DFT results

When Ni2PdCu3 [R-3m, No. 166] is calculated with DFT-r2SCAN, the average partial charge on nickel by Bader partitioning is 0.03 e, the average partial charge on palladium by Bader partitioning is -0.39 e and the average partial charge on copper by Bader partitioning is 0.11 e.
When calcium orthotellurate (Ca3TeO6) [R-3, No. 148] is calculated with DFT-r2SCAN, the average partial charge on calcium by Bader partitioning is 1.60 e, the average partial charge on tellurium by Bader partitioning is 3.42 e and the average partial charge on oxygen by Bader partitioning is -1.37 e.
When Mg2CuIn [Amm2] is calculated with DFT-r2SCAN, the average partial charge on magnesium by Bader partitioning is 1.48 e, the average partial charge on copper by Bader partitioning is -1.40 e and the average partial charge on indium by Bader partitioning is -1.57 e.
We ran DFT-r2SCAN on VW4Cr3 [P4/mmm, No. 123] and found that its average partial charge on vanadium by Bader partitioning is 0.77 e, its average partial charge on tungsten by Bader partitioning is -0.37 e and its average partial charge on chromium by Bader partitioning is 0.24 e.
When Ni3PdPt [C2/m, No. 12] is calculated with DFT-r2SCAN, the average partial charge on nickel by Bader partitioning is 0.20 e, the average partial charge on palladium by Bader partitioning is -0.15 e and the average partial charge on platinum by Bader partitioning is -0.44 e.
We ran DFT-r2SCAN on Cu2AuZnAl [P21/m] and found that its average partial charge on copper by Bader partitioning is -0.22 e, its average partial charge on gold by Bader partitioning is -1.63 e, its average partial charge on zinc by Bader partitioning is 0.32 e and its average partial charge on aluminum by Bader partitioning is 1.75 e.
We ran DFT-r2SCAN on La6MgFe2 [Immm, No. 71] and found that its average partial charge on lanthanum by Bader partitioning is 0.58 e, its average partial charge on magnesium by Bader partitioning is -0.88 e and its average partial charge on iron by Bader partitioning is -1.31 e.
We ran r2SCAN+U on W3O7F [Cmmm, No. 65] and found that its average partial charge on tungsten by Bader partitioning is 2.94 e, its average partial charge on oxygen by Bader partitioning is -1.15 e and its average partial charge on fluorine by Bader partitioning is -0.75 e.
When Rb3KAu2Bi2 [Pm, No. 6] is calculated with r2SCAN+rVV10, the average partial charge on rubidium by Bader partitioning is 0.73 e, the average partial charge on potassium by Bader partitioning is 0.75 e, the average partial charge on gold by Bader partitioning is -0.70 e and the average partial charge on bismuth by Bader partitioning is -0.76 e.
We ran DFT-r2SCAN on Pt5Al [C2/m, No. 12] and found that its average partial charge on platinum by Bader partitioning is -0.44 e and its average partial charge on aluminum by Bader partitioning is 2.21 e.
We ran DFT-r2SCAN on Rb6MgO4 [P6_3mc, No. 186] and found that its average partial charge on rubidium by Bader partitioning is 0.77 e, its average partial charge on magnesium by Bader partitioning is 1.70 e and its average partial charge on oxygen by Bader partitioning is -1.58 e.
We ran DFT-r2SCAN on TiVMn [Imma, No. 74] and found that its average partial charge on titanium by Bader partitioning is 1.17 e, its average partial charge on vanadium by Bader partitioning is -0.07 e and its average partial charge on manganese by Bader partitioning is -1.10 e.
When La2PdGe [P2_1/m, No. 11] is calculated with DFT-r2SCAN, the average partial charge on lanthanum by Bader partitioning is 1.43 e, the average partial charge on palladium by Bader partitioning is -1.37 e and the average partial charge on germanium by Bader partitioning is -1.49 e.
When Ca2Pt2Cu [Immm] is calculated with DFT-r2SCAN, the average partial charge on calcium by Bader partitioning is 1.38 e, the average partial charge on platinum by Bader partitioning is -1.31 e and the average partial charge on copper by Bader partitioning is -0.14 e.
When Y3C [Immm] is calculated with r2SCAN+rVV10, the average partial charge on yttrium by Bader partitioning is 0.84 e and the average partial charge on carbon by Bader partitioning is -2.53 e.
When Sc2RuGaC [P4/mmm, No. 123] is calculated with DFT-r2SCAN, the average partial charge on scandium by Bader partitioning is 1.59 e, the average partial charge on ruthenium by Bader partitioning is -0.46 e, the average partial charge on gallium by Bader partitioning is -1.08 e and the average partial charge on carbon by Bader partitioning is -1.65 e.